Computed values

GGA-PBE predicts that a neutral As-on-Al antisite (site 1 of 3) in Al$_{3}$Ga$_{5}$As$_{8}$ in P1 (cell size N$_{atoms}$ = 32) has an average outward relaxation of the first-neighbor shell around the defect of 0.134 Å and a maximum host-atom displacement Δr$_{max}$ of 0.161 Å.